First-principles data

Task: estimate the TASK on r2SCAN geometries result for MgZnO2 (Pmc21) with W on 12.5% of the Mg sites (2.6×10²¹ cm⁻³) (ordered alloy, periodic array of neutral dopants, at the undoped r2SCAN lattice, no spin-orbit coupling) (remark: not checked against measurements; the host is distorted throughout the cell).
Answer: theoretical lowest majority-spin in-gap impurity band centre, E − E_VBM 1.88 eV, theoretical EIB,bottom − EV for the lowest majority-spin impurity band in the gap 1.62 eV, theoretical majority-spin lowest impurity band in the gap, top above the valence band maximum 2.00 eV, fractional occupation of the lowest-energy majority-spin impurity band in the gap 100 %, percentage of the lowest majority-spin impurity band in the gap residing on W 26 % and projection onto W's neighbours of the lowest-lying spin-majority in-gap impurity band 19 %